Simulation summary

GGA-PBEsol gives the point defect Ag_Mg (site 2 of 3) in hexagonal Mg7Sb in P-6m2 (sublattice concentration 1/42) (remark: doubtful) a density of states within about 0.4 eV of the Fermi level of 0.402 states/eV per atom.

AM05 gives the point defect Pt_Fe in B2 iron monoaluminide (with 25% platinum) a density of states within about 0.4 eV of the Fermi level of 0.860 states/eV per atom, a spin polarisation near the Fermi level of -38.95 %, a net spin moment of the cell of 1.108 μB and a largest spin moment on one atom of 0.408 μB.